r2SCAN, at 300 K with vibrations gives Cs3P7 (space group P41, #76) a volume at 300 K with vibrations by r2SCAN of 36.44 Å³ per atom.

r2SCAN+rVV10, at 300 K with vibrations gives Rb2SiF6 (space group Fm-3m, #225) a volume at 300 K with vibrations by r2SCAN of 16.55 Å³ per atom.